DFT results

InP (indium phosphide) (space group F-43m), ordered alloy with Bi substituting for 1 of 8 P atoms, electrically neutral F-43m cell of In$_{8}$P$_{7}$Bi, tensile test along [111], fully relaxed apart from the imposed strain
functional: r2SCAN
transverse strain (perpendicular to the load and to [1-10], at 15% tensile strain): -2.1 %
transverse strain (perpendicular to the load and to [1-10], at 16.2% tensile strain): -2.1 %
transverse strain (perpendicular to the load and to [1-10], at 17.5% tensile strain): -2.0 %

HfC (space group Fm-3m), in tension along [100], other stresses relaxed
functional: r2SCAN
transverse strain (along [010], at 1% tensile strain): -0.2 %
transverse strain (along [010], at 2.5% tensile strain): -0.4 %
transverse strain (along [010], at 5% tensile strain): -0.8 %
transverse strain (along [010], at 7.5% tensile strain): -1.1 %